## ZrRe3S5Te3 (P3m1)
rev-vdW-DF2 results
density of states within about 0.4 eV of the Fermi level: 0.818 states/eV per atom

## Pt3Ni5Ge3Si5 (Cm), at 6 GPa
DFT (LDA) results
density of states within about 0.4 eV of the Fermi level: 0.306 states/eV per atom

## intermetallic FeCo15Ni4 (P4/mmm), at 7.5 GPa
MS-B86bl results
density of states within about 0.4 eV of the Fermi level: 0.853 states/eV per atom
spin polarisation near the Fermi level: -65.64 %
largest spin moment on one atom: 2.649 μB

## chromium tantalum tungsten nitride (Cr2TaWN4) (P3)
DFT-PBEsol results
density of states within about 0.4 eV of the Fermi level: 0.552 states/eV per atom
spin polarisation near the Fermi level: -12.85 %
largest spin moment on one atom: 1.205 μB
energy relative to the P3m1 order: 5.692 meV/atom

## cobalt aluminum germanide (Co5Al4Ge) (P4/mmm), FM state
DFT-PBEsol results
density of states within about 0.4 eV of the Fermi level: 0.537 states/eV per atom
spin polarisation near the Fermi level: 11.02 %
largest spin moment on one atom: 0.539 μB

## Ti4FeCo3 (P4/mmm)
DFT (r2SCAN) results
density of states within about 0.4 eV of the Fermi level: 0.581 states/eV per atom
spin polarisation near the Fermi level: 61.36 %
largest spin moment on one atom: 1.300 μB

## V4SeTe7 (P3m1), keeping the Mo4SeTe7 lattice
rev-vdW-DF2 results
density of states within about 0.4 eV of the Fermi level: 0.652 states/eV per atom
spin polarisation near the Fermi level: -8.97 %
largest spin moment on one atom: 0.849 μB

## Au7Ni2In2 (C2/m), on the lattice of Au7Ag2In2
DFT (r2SCAN) results
density of states within about 0.4 eV of the Fermi level: 0.487 states/eV per atom
spin polarisation near the Fermi level: -37.64 %
largest spin moment on one atom: 0.820 μB

## intermetallic SrPt4Bi6 (C2/c)
DFT (r2SCAN) results
density of states within about 0.4 eV of the Fermi level: 0.273 states/eV per atom

## intermetallic Ru2CuAl6 (C2/c), uniaxial [010] strain of -0.5%
DFT (r2SCAN) results
density of states within about 0.4 eV of the Fermi level: 0.448 states/eV per atom
energy relative to the unstrained cell: 0.116 meV/atom
uniaxial stress, positive in tension: -0.476 GPa

## intermetallic Fe2Ru9Zn (P4/mmm)
DFT-PBEsol results
density of states within about 0.4 eV of the Fermi level: 1.175 states/eV per atom
spin polarisation near the Fermi level: -3.50 %
largest spin moment on one atom: 0.751 μB

## Mo2V2STe7 (P3m1), uniaxial [0001] strain of +1%
TASK results
density of states within about 0.4 eV of the Fermi level: 0.312 states/eV per atom
spin polarisation near the Fermi level: 25.22 %
largest spin moment on one atom: 1.656 μB

## iridium tin telluride (IrSnTe4) (P2/m), P2/m ordering, 67% unlike pairs
hybrid DFT (HSE06) results
density of states within about 0.4 eV of the Fermi level: 0.309 states/eV per atom

## niobium tungsten vanadium selenide (Nb2WVSe8) (Cmmm)
DFT-PBEsol results
density of states within about 0.4 eV of the Fermi level: 0.668 states/eV per atom
spin polarisation near the Fermi level: 7.15 %
largest spin moment on one atom: 0.823 μB

## titanium niobium sulfide (TiNb3S8) (P-3m1)
optB88-vdW results
density of states within about 0.4 eV of the Fermi level: 0.529 states/eV per atom

## Y4Ge2SeS (R3m)
vdW-DF-C09 results
density of states within about 0.4 eV of the Fermi level: 0.390 states/eV per atom